Calculated properties

We ran r2SCAN on C on O's site next to interstitial H in alpha-quartz SiO2 (P3221) (net spin 0 μB at charge +1 and 1 μB at charge 0) (remark: such values missed their lab check) and found that its emission width at 0 K (electron capture at charge +1) is 0.63 eV.
We ran HISS on Ta_i in monoclinic HfO2 (No. 14) (net spin 0 μB at charge +3 and 1 μB at charge +2) (remark: the spin is unsure; a lower electronic state was found; such values missed their lab check) and found that its emission width at 0 K (electron capture at charge +3) is 0.49 eV.
When Mn_Si in diamond cubic Si (net spin 4 μB at charge -1 and 5 μB at charge -2) is calculated with HSE06 (remark: such values missed their lab check), the emission width at 0 K (hole capture at charge -2) is 0.10 eV.
We ran r2SCAN on Pt_i in 4H-SiC (net spin 0 μB at charge +2 and 1 μB at charge +1) (remark: such values missed their lab check) and found that its emission width at 0 K (electron capture at charge +2) is 0.28 eV.
When Ag_Si in beta-Si3N4 (No. 176) (net spin 2 μB at charge -1 and 1 μB at charge -2) is calculated with r2SCAN (remark: such values missed their lab check), the emission width at 0 K (electron capture at charge -1) is 0.47 eV and the emission width at 0 K (hole capture at charge -2) is 0.45 eV.
When K_Ga in hexagonal GaN (net spin 2 μB at charge 0 and 1 μB at charge -1) is calculated with r2SCAN (remark: the spin is unsure; such values missed their lab check), the emission width at 0 K (electron capture at charge 0) is 0.30 eV and the emission width at 0 K (hole capture at charge -1) is 0.29 eV.
We ran DD-r2SCAN on S_O in α-Al2O3 (net spin 1 μB at charge +5 and 0 μB at charge +4) (remark: it has rearranged away from the named sites; an unsure charge correction; such values missed their lab check) and found that its emission width at 0 K (electron capture at charge +5) is 0.64 eV.
We ran HSE06 on Te_O in monoclinic ZrO2 (on the O site with 4 Zr neighbours at a mean 2.21 Å, net spin 0 μB at charge +4 and 1 μB at charge +3) (remark: it has rearranged away from the named sites; one charge is never the lowest (negative U); an unsure charge correction; the host also self-traps holes; such values missed their lab check) and found that its emission width at 0 K (hole capture at charge +3) is 0.55 eV.
When Pt_Ga in beta-Ga2O3 (No. 12) (on the Ga site with 6 O neighbours at a mean 2.00 Å, net spin 0 μB at charge +1 and 1 μB at charge 0) is calculated with DD-r2SCAN (remark: the host also self-traps holes; such values missed their lab check), the emission width at 0 K (hole capture at charge 0) is 0.65 eV.
When a vacancy of O next to a vacancy of O in wurtzite ZnO (P63mc) (net spin 1 μB at charge +3 and 0 μB at charge +2) is calculated with DD-r2SCAN (remark: one charge is never the lowest (negative U); the pair isn't bound at some charges; such values missed their lab check), the emission width at 0 K (electron capture at charge +3) is 0.35 eV.